Calculated properties

Calculations on MgCdTe<sub>2</sub> (No. 160) with PBEsol yield a formation energy of -0.60 eV per atom.

Calculations on W<sub>2</sub>Ge (No. 72) with PET-OMat-S (machine-learned potential) yield a formation energy of 0.34 eV per atom.

With LDA, we obtain for WN (No. 194) a formation energy of -0.61 eV per atom. As measured, WN (phase not stated) has a formation enthalpy of -24 kJ/mol, or -0.124 eV/atom.

Calculations on PtAg (No. 187) with MACE-MPA-0 (machine-learned potential) yield a formation energy of -0.04 eV per atom.